Calculated properties

Cu (Fm-3m), W-S pair (W on Cu's site and S on Cu's site), 108-site supercell, 2.38 Å apart, on lattice sites 2.53 Å apart, sharing 4 host neighbours; r2SCAN (remark: this method missed its lab check on indium's pairs in Cu and Ag; the interaction reaches far, so further shells and periodic images may matter); binding energy (positive for attraction) 0.222 eV
perovskite SrTiO3 with 1 Hf for Ti in 4 formula units, (001) film clamped to the lattice of SrRuO3, space group P1; PBEsol (remark: not checked against measurements; functionals give different space groups; for one orientation of the dopants); calculated E_g 2.10 eV